r2SCAN+D3(BJ)+SOC run on LiLuSTe(11-20) slab [P3m1, No. 156], thickness t = 12.2 Å finished: surface energy σ = 0.74 J m-2
MACE-MPA-0 (machine-learned potential) run on BiTeS2O(101) slab [P4/nmm, No. 129], thickness t = 11.3 Å finished: surface energy σ = 0.25 J m-2
r²SCAN run on Cs2AgAuTe2(11-20) slab [P-6m2, No. 187], thickness t = 9.5 Å finished: surface energy σ = 0.20 J m-2
HSE run on CaYPt4In2(11-20) slab [P-6m2, No. 187], thickness t = 11.3 Å (remark: doubtful: it includes the strain energy of another functional's geometry) finished: surface energy σ = 1.14 J m-2